DFT results

* Al2MgO4 spinel (space group Fd-3m, #227), S on the O site: r²SCAN with HSE06 band edges (remark: such peaks were too low in GaN) photoluminescence peak energy for radiative recombination of a conduction-band electron with the defect in charge state +1 4.20 eV
* LiNbO3-type TaLiO3, interstitial C: r²SCAN with HSE06 band edges (remark: a lower state may be missing; such peaks were too low in GaN) Eem (radiative h⁺ capture, initial charge -1) 2.96 eV
* ordered Hf0.5Zr0.5O2 (space group P2_1, #4), interstitial Au, ordered alloy: r²SCAN with HSE06 band edges (remark: a lower state may be missing; the carriers may be the host's own; such peaks were too low in GaN) Eem (radiative h⁺ capture, initial charge -1) 1.94 eV
* ordered Ga0.25Al0.75P (space group P-43m, #215), Re on the Ga site, ordered alloy: r²SCAN with HSE06 band edges (remark: such peaks were too low in GaN) photoluminescence peak energy for radiative recombination of a conduction-band electron with the defect in charge state +1 1.25 eV
* ordered Ga0.125Al0.875N (space group Cm, #8), Er on the Al site, ordered compound, not a random alloy, Wyckoff site 2a, 4 × N at d_avg = 1.90 Å: r²SCAN with HSE06 band edges + a polaron self-interaction correction (remark: such peaks were too low in GaN) photoluminescence peak energy for radiative recombination of a conduction-band electron with the defect in charge state +1 4.23 eV
* 3R-MoS2 (space group R3m), Bi on Mo's site: r²SCAN+rVV10 with HSE06 band edges (remark: such peaks were too low in GaN; this method missed its lab check on levels) photoluminescence peak energy for radiative recombination of a conduction-band electron with the defect in charge state 0 1.07 eV
* Al3YN4 (space group Cm, #8), Nb on the Y site, ordered alloy: r²SCAN with HSE06 band edges (remark: such peaks were too low in GaN) Eem (radiative h⁺ capture, initial charge +1) 2.01 eV
* ordered In0.25Al0.75As (space group P-43m, #215), I on the As site, ordered alloy: r²SCAN with HSE06 band edges (remark: a charge may not be stable; such peaks were too low in GaN) Eem (radiative h⁺ capture, initial charge +1) 1.15 eV
* rhombohedral AlLaO3 (space group R-3c, #167), W on the La site: r²SCAN with HSE06 band edges (remark: such peaks were too low in GaN) Eem (radiative h⁺ capture, initial charge +2) 1.12 eV
* ordered Mg0.5Zn0.5O (space group Pmc2_1, #26), W on the Mg site, ordered alloy: r²SCAN with HSE06 band edges (remark: an unsure finite-size correction; such peaks were too low in GaN) photoluminescence peak energy for radiative recombination of a conduction-band electron with the defect in charge state +3 0.99 eV
* ordered GeSe0.25S0.75 (space group P-1, #2), Bi on the Se site, ordered alloy: r²SCAN+rVV10 with HSE06 band edges (remark: such peaks were too low in GaN; this method missed its lab check on levels) photoluminescence peak energy for radiative recombination of a conduction-band electron with the defect in charge state 0 0.82 eV
* ordered Ga0.5Al0.5Sb (space group P-4m2, #115), Re on the Ga site, ordered alloy: r²SCAN+rVV10 with HSE06 band edges (remark: such peaks were too low in GaN) photoluminescence peak energy for radiative recombination of a conduction-band electron with the defect in charge state +1 0.80 eV
* Si2CN4 (space group Aea2, #41), Er on the Si site: r²SCAN with HSE06 band edges + a polaron self-interaction correction (remark: such peaks were too low in GaN; this method missed its lab check on levels) photoluminescence peak energy for radiative recombination of a conduction-band electron with the defect in charge state 0 3.70 eV
* B-Nb2O5 (space group C2/c, #15), Pt on the Nb site: r²SCAN with HSE06 band edges (remark: such peaks were too low in GaN) photoluminescence peak energy for radiative recombination of a conduction-band electron with the defect in charge state 0 1.56 eV
* ordered Mg0.125Zn0.875Se (space group F-43m, #216), C on the Zn site, ordered alloy, 24g site, CN = 4 (Se), mean bond 2.46 Å: r²SCAN with HSE06 band edges (remark: such peaks were too low in GaN) Eem (radiative h⁺ capture, initial charge 0) 0.71 eV
* ordered In0.5Al0.5P (space group P-4m2, #115), Ge on the P site: r²SCAN with HSE06 band edges (remark: such peaks were too low in GaN; this method missed its lab check on levels) photoluminescence peak energy for radiative recombination of a conduction-band electron with the defect in charge state 0 1.29 eV
* ordered Ga0.75Al0.25P (space group P-43m, #215), Ta on the Al site, ordered alloy: r²SCAN with HSE06 band edges (remark: such peaks were too low in GaN) photoluminescence peak energy for radiative recombination of a conduction-band electron with the defect in charge state +1 1.23 eV
* orthorhombic Sb2Se3 (space group Pnma, #62), interstitial C: r²SCAN+rVV10 with HSE06 band edges (remark: a lower state may be missing; such peaks were too low in GaN) photoluminescence peak energy for radiative recombination of a conduction-band electron with the defect in charge state +4 0.55 eV
* BiSbTe3 (space group P2/m), Fe on Bi's site, an ordered alloy: r²SCAN+rVV10 with HSE06 band edges (remark: an unsure finite-size correction; such peaks were too low in GaN; this method missed its lab check on levels) photoluminescence peak energy for radiative recombination of a conduction-band electron with the defect in charge state 0 0.32 eV
* ordered Mg0.5Zn0.5Se (space group P-4m2, #115), Sn on the Mg site, ordered alloy: r²SCAN+rVV10 with HSE06 band edges (remark: such peaks were too low in GaN) photoluminescence peak energy for radiative recombination of a conduction-band electron with the defect in charge state +2 1.03 eV
* YAG (Al5Y3O12) (space group Ia-3d, #230), Li on the Y site: r²SCAN with HSE06 band edges + a polaron self-interaction correction (remark: such peaks were too low in GaN) photoluminescence peak energy for radiative recombination of a conduction-band electron with the defect in charge state -1 2.74 eV
* ordered Mg0.75Cd0.25Te (space group P-43m, #215), Ti on the Mg site, ordered alloy: r²SCAN+rVV10 with HSE06 band edges (remark: such peaks were too low in GaN; this method missed its lab check on levels) photoluminescence peak energy for radiative recombination of a conduction-band electron with the defect in charge state +1 1.19 eV
* Pb2ZrTiO6 (space group R3m), Nb on Pb's site, on the 3a site with 9 O neighbours at a mean 2.77 Å: r²SCAN with HSE06 band edges (remark: a lower state may be missing; such peaks were too low in GaN) Eem (radiative h⁺ capture, initial charge +2) 1.48 eV
* ordered AlSb0.125As0.875 (space group F-43m, #216), interstitial Ta, ordered alloy: r²SCAN with HSE06 band edges (remark: a lower state may be missing; such peaks were too low in GaN) Eem (radiative h⁺ capture, initial charge +1) 0.73 eV